DFT results

- Co14NiIr (P4/mmm): r2SCAN meta-GGA Co-3d N(EF) per eV per Co atom 0.64, Ni-3d N(EF) per eV per Ni atom 0.86, Ir-5d N(EF) per eV per Ir atom 0.55